Simulation summary

According to DFT (r2SCAN), GaSi23 (Pm-3n) has a states at the Fermi level per eV per atom of its element (Ga 4s) of 0.028, a states at the Fermi level per eV per atom of its element (Ga 4p) of 1.05 and a states at the Fermi level per eV per atom of its element (Si 3p) of 0.12.
According to DFT (r2SCAN), the hafnium rhodium arsenide HfRh7As2 (I4/mmm) has a states at the Fermi level per eV per atom of its element (Hf 5d) of 0.31, a states at the Fermi level per eV per atom of its element (Rh 4d) of 0.75, a states at the Fermi level per eV per atom of its element (As 4s) of 0.041 and a states at the Fermi level per eV per atom of its element (As 4p) of 0.13.
According to DFT (r2SCAN), SrPdSn2 intermetallic (R-3m) has a states at the Fermi level per eV per atom of its element (Sr 4d) of 0.36, a states at the Fermi level per eV per atom of its element (Pd 4d) of 0.12, a states at the Fermi level per eV per atom of its element (Sn 5s) of 0.018 and a states at the Fermi level per eV per atom of its element (Sn 5p) of 0.30.
At the DFT (r2SCAN) level, MnP-type RuP shows a states at the Fermi level per eV per atom of its element (Ru 4d) of 0.31 and a states at the Fermi level per eV per atom of its element (P 3p) of 0.055.